Simulation summary

compound & system & functional & remark & log10(k_−1/s⁻¹) for the reverse step at 250 °C \\
\hline
a-Si$_{3}$N$_{4}$ surface bearing 4.3 NH$_{2}$ groups and 4.3 NH groups per nm² & reaction N-H* + Hf(MeCp)2Me2 → N-Hf(MeCp)2Me* + CH4 (Hf(MeCp)2Me2 = dimethylbis(methylcyclopentadienyl)hafnium) at a full inhibitor layer of acetylacetone (enol) (bound by Hacac + NH2* → C5H7O2* + NH3; 3.4 per nm²), less one molecule per cell,, lateral cell area 1.16 nm², under 10 Pa of gas & transition-state theory on rev-vdW-DF2//r²SCAN+rVV10 & not checked against measurements; a spectator ligand has slipped on or left its metal; its edge-sharing tetrahedra may be unusually reactive; one patch of a glass that a learned potential made; the slab has a lower form; with estimated vibrations & 6.5 \\